{"compound": "monoclinic HfO2", "system": "Ba–Cu defect pair (Ba_Hf–Cu_i), charge 0, spin 1/2, about C1 symmetry, nucleus: Hf with 7 O at 2.06 to 2.22 Å and 1 Cu at 2.55 Å, 2.55 Å from the atom with the most spin", "method": "DFT-HSE06", "remark": "hardly checked against measurements for such a metal; the isotropic part lacks core polarization", "¹⁷⁷Hf A-tensor eigenvalue of smallest magnitude [MHz]": -5.13, "hafnium-177 hyperfine interaction tensor eigenvalue with the middle absolute value [MHz]": -5.44, "largest-magnitude principal value of the ¹⁷⁷Hf hyperfine tensor [MHz]": -6.19}